Simulation summary

a C dangling bond (backed by three Si) with added F near the interface of SiO2 on the polar faces of 4H-SiC (model 3), 0.9 Å into the 4H-SiC from interface 2, the C face, (000-1), of 4H-SiC against SiO2 by hybrid DFT (HSE06) (remark: one site in one model; the site was built around H, so may be tight; a lower structure may be missing; not checked against measurements) → binding energy (positive if bound) relative to interstitial F 7.1 Å into the 4H-SiC (Fermi level at the VBM of 4H-SiC) 3.93 eV, binding energy (positive if bound) relative to interstitial F 7.1 Å into the 4H-SiC (Fermi level at mid-gap of 4H-SiC) 4.34 eV